Computed values

crystal & case & theory & remark & ¹⁷O C_Q [MHz] \\
\hline
amorphous InGaZnO4 of low density (5.24 g/cm³) & O atom (bonded to 1 In and 2 Ga at 1.81 to 2.23 Å), defect-free, quenched sample 3 & HSE06 on r2SCAN geometries & such values missed their lab check; a learned potential made the glass & 5.45 \\